compound  space group  system  theory  ΔE<sub>f</sub> [eV]
Co<sub>2</sub>NiPt  No. 47  neutral interstitial H atom (H<sub>i</sub>), 32-atom supercell, referenced to the pure elements  PET-OMat-S (machine-learned potential)  0.4
PbGe  F-43m  neutral Pb vacancy, 32-atom cell, Pb-rich  PET-MAD-S 1.6 (machine-learned potential)  2.4